With HSE06, we obtain for Ag2GeSSe2 (Cmc21) (+1.2% biaxial strain in the (001) plane) a calculated band gap of 1.24 eV.

Calculations on C2H6Mg (P21/c) with rVV10 yield a density of 1.174 g/cm³, a mean distance to the nearest neighbour of 1.223 Å, a lattice constant a of 6.821 Å, a lattice constant b of 7.542 Å, a lattice constant c of 6.575 Å and a β of the conventional cell of 114.6 °.

With PBEsol+DMFT, we obtain for Ta3Ru intermetallic (P4/mmm) a largest lasting moment of a d shell in the paramagnet of 0.056 μB, a largest instantaneous moment of a d shell of 1.506 μB and a mass enhancement of the quasiparticles of 1.035.

Calculations on La3NbO7 (Pnma) (+1.2% biaxial strain in the (100) plane) with HSE06 yield a calculated smallest direct gap of 4.513 eV and a hole mass (harmonic mean over directions) of 2.839 m_e.